Simulation summary

Hg1 Mg1 Na1 Nd1 (F$\bar{4}$3m) (uniaxially strained by -1% along [001]) was studied in DFT (PBE) (remark: not the ground state), where its density of electronic states g(E) within roughly 0.2 eV on either side of the Fermi level equals 4.739 states/eV per atom, its average Fermi velocity equals 0.647 10⁵ m/s, its DOS spin polarization near E$_F$ equals 79.20 % and its maximum local spin moment equals 3.480 μB. Within PET-MAD-S 1.6 (machine-learned potential), Cd1 Pb1 Te2 (Pmn2$_1$) (remark: doubtful: it relaxed to a cell whose proportions differ from the given one's by over 8%) is found to have a volume per atom of 36.1 Å³ per atom. Within DFT (PBEsol), Bi2 O7 Os2 (Fd$\bar{3}$m) is found to have a calculated VBM–CBM gap of 0.00 eV. Within PET-OMAD-S (machine-learned potential), Ge1 Pd6 Si2 (P$\bar{6}$) is found to have an E$_f$ of -0.72 eV/atom.